crystal	symmetry	system	theory	remark	result
monoclinic CaH4O2Br2	C2/m	-	HSE06 hybrid DFT	-	calculated energy gap 6.17 eV
orthorhombic MgRhIn2	Cmcm	(001) surface plane, 12.6 Å film	HSEsol	doubtful: it includes the strain energy of another functional's geometry	surface energy γ 1.18 J/m2
monoclinic Ta4IrC2	P2_1/m	neutral Ta vacancy (VTa) (3-fold site), 28-atom cell	TM	-	mean density of states in a window of roughly ±0.4 eV centred on E_F 0.485 states/eV per atom
monoclinic ScSb5Se3Te6	Cm	nanosheet, 1 layer	MACE-MPA-0+D3(BJ) (machine-learned potential)	-	cleavage energy E_cl 0.42 J/m2
BaCaMg4Au6	I4/mmm	-	DFT-LDA	-	mean density of states in a window of roughly ±0.4 eV centred on E_F 0.409 states/eV per atom
tetragonal MgTiCu4	P4/mmm	neutral Ti on the Cu site (TiCu) (9-fold site), 24-atom cell	MS1	doubtful	total spin magnetic moment of the cell 4.511 Bohr magnetons
cubic YMnCo4	F-43m	neutral Co vacancy (VCo), 24-atom cell	r2SCAN meta-GGA	-	maximum host-atom displacement 0.199 Å
tetragonal Ru2CoCuAl2	P4/mmm	(110) surface plane, 6.1 Å film	r2SCAN meta-GGA	doubtful	magnetization M 0.40 μB/atom
trigonal MgYAl	P31m	Ge on the Al site (GeAl) (next to 3 Mg and 6 Y), 1 in 9	GGA-PBEsol	-	mean density of states in a window of roughly ±0.4 eV centred on E_F 0.452 states/eV per atom
triclinic Na2SVO4F3	P-1	-	CAM-B3LYP	-	calculated energy gap between occupied and unoccupied states 6.986 eV; max. atomic spin moment m_s 1.640 Bohr magnetons
iron arsenide (FeAs)	-	(001)-cut slab, about 9 Å thick, with Sb for the outermost As	GGA-PBEsol	-	vacuum work function 4.82 eV
Mo2AsP2	Cm	-	r2SCAN meta-GGA	-	mean density of states in a window of roughly ±0.4 eV centred on E_F 0.388 states/eV per atom; alloy formation enthalpy from the C2/m parent compounds Mo2P3 and Mo2As3 7.098 meV/atom
TiTaCo5Pt	Pmm2	Zr substituting for Ta, 1 in 4	r2SCAN meta-GGA	-	mean density of states in a window of roughly ±0.4 eV centred on E_F 0.864 states/eV per atom
rhombohedral Ra2AsI	R-3m	(11-20) surface plane, 7.4 Å film	r2SCAN meta-GGA	-	VBM depth below vacuum 2.87 eV
ZrSiO4	I41/amd	Be substituting for Si, 25% Be	mBEEF	-	total spin magnetic moment of the cell 2 Bohr magnetons; max. atomic spin moment m_s 0.379 Bohr magnetons
rhombohedral Al2PSb	R3m	(11-20) surface plane, 6.2 Å film	BEEF-vdW	-	VBM depth below vacuum 5.31 eV